Computed values

At the r2SCAN on r2SCAN+rVV10 geometries level, a surface Ru atom (bonded to 2 H and 9 Ru, and to F of the adsorbate; level with the adsorbate-free surface's top heavy atom; one of 3 alike) beside reacted F2 (split into HF (with H from the slab, with no bond to the surface) and F (on Ru)) on Ru(0001), with a full layer of H in fcc hollows (coverage 0.99 per nm²) (remark: other products may be lower) shows a Bader charge of Ru (ground state) of 0.27 e and a Bader charge of Ru (with the core hole, counting its charge) of -0.05 e.